DFT results

At the GFN1-xTB (tight binding) level, AlGaP₂ [P4̄m2, #115] (P4̄m2-type order, 67% pairs of dissimilar atoms) shows a total energy with respect to the P4̄m2 configuration with 22% unlike-atom pairs of -23.39 meV/atom.